Simulation summary

r²SCAN-D4//ωB97X-D3(BJ) run on electron ionization of gaseous PbS with loss of a neutral sulfur atom to leave Pb⁺ + 2e⁻ (remark: not checked against measurements) finished: Eth (thermochemical, 0 K) = 10.98 eV
r²SCAN+rVV10 run on β-Si3N4(0001) (NH2: 6.0 nm⁻², NH: 6.0 nm⁻²), etch step (*N)2(*NH)SiCl + HF(g) + H2O(g) → (*N)2(*NH)SiF + HCl(g) + H2O(g) (HF replacing Cl, with H2O as the proton's relay), A_cell = 1.50 nm² (remark: not checked against measurements) finished: co-adsorption energy of the two reactant molecules (negative if bound) = -1.18 eV, E_rxn (non-interacting products minus non-interacting reactants) = -0.56 eV, energy change on forming the adsorbed products from the separated reactants = -1.39 eV, total desorption energy of the two gaseous products = 0.83 eV